* Mg1 Si4 Sr2 Zn3 (space group P-4m2, No. 115): r2SCAN meta-GGA nearest neighbours (Zn–Si) 2.46 Å, nearest neighbours (Mg–Si) 2.64 Å, nearest neighbours (Sr–Zn) 3.28 Å
* Pd1 Y2 Zn2 (space group C2/m, No. 12): r2SCAN meta-GGA nearest neighbours (Zn–Zn) 2.50 Å, nearest neighbours (Pd–Zn) 2.57 Å, nearest neighbours (Y–Pd) 2.92 Å, nearest neighbours (Y–Zn) 2.93 Å
* Ag1 Al2 Ga1 La1 (space group Imm2, No. 44): r2SCAN meta-GGA nearest neighbours (Ga–Al) 2.52 Å, nearest neighbours (Ag–Al) 2.61 Å, nearest neighbours (La–Ga) 3.30 Å
* Ni1 Rh1 Sc1 Sn1 (space group F-43m, No. 216): r2SCAN meta-GGA nearest neighbours (Ni–Sn) 2.74 Å, nearest neighbours (Sc–Rh) 2.74 Å
* Co1 Hf4 (space group I4/m, No. 87): r2SCAN meta-GGA nearest neighbours (Hf–Co) 2.75 Å
* Nb1 Ti3 (space group Amm2, No. 38): r2SCAN meta-GGA nearest neighbours (Ti–Ti) 2.78 Å, nearest neighbours (Ti–Nb) 2.80 Å
* MgZn4Ga5 (space group C2/m): r2SCAN meta-GGA nearest neighbours (Zn–Ga) 2.47 Å, nearest neighbours (Mg–Zn) 3.01 Å
* Cr1 Ga1 O6 Sb1 (space group P42nm, No. 102): r2SCAN+U nearest neighbours (Cr–O) 1.90 Å, nearest neighbours (Ga–O) 1.96 Å, nearest neighbours (Sb–O) 1.97 Å
* Ir2InSi (space group P2/m): r2SCAN meta-GGA nearest neighbours (Ir–Si) 2.46 Å, nearest neighbours (Ir–In) 2.79 Å
* Mn1 Nb3 (space group Immm, No. 71): r2SCAN meta-GGA nearest neighbours (Nb–Mn) 2.76 Å, nearest neighbours (Nb–Nb) 2.76 Å
* Ag2 K2 Te3 (space group Cmcm, No. 63): r2SCAN+rVV10 nearest neighbours (Ag–Te) 2.80 Å, nearest neighbours (K–Ag) 3.37 Å, nearest neighbours (K–Te) 3.50 Å
* Ag1 Np1 O5 Se1 (space group P-1, No. 2): r2SCAN meta-GGA nearest neighbours (Se–O) 1.68 Å, nearest neighbours (Np–O) 1.85 Å, nearest neighbours (Ag–O) 2.32 Å